Computed values

Q: What does DFT (r2SCAN) give for AgCd2AlO4 in #121?
A: The mean atoms-in-molecules (AIM) basin volume for Ag is 19.9 Å³, the mean atoms-in-molecules (AIM) basin volume for Cd is 16.3 Å³, the mean atoms-in-molecules (AIM) basin volume for Al is 3.6 Å³ and the mean atoms-in-molecules (AIM) basin volume for O is 14.6 Å³.

Q: What does r²SCAN+rVV10 give for Cs2NiWS4 in #70?
A: The mean atoms-in-molecules (AIM) basin volume for Cs is 37.1 Å³, the mean atoms-in-molecules (AIM) basin volume for Ni is 13.0 Å³, the mean atoms-in-molecules (AIM) basin volume for W is 15.4 Å³ and the mean atoms-in-molecules (AIM) basin volume for S is 31.2 Å³.